Simulation summary

| Crystal | Space group | Functional | Remark | Excess enthalpy over a mechanical mixture of R$\bar{3}$m TiMo$_6$ and R$\bar{3}$m AlMo$_6$ [meV atom⁻¹] |
|---|---|---|---|---|
| TiAlMo12 | P2/m | vdW-DF-C09 | doubtful: it includes the strain energy of another functional's geometry | 0.939 |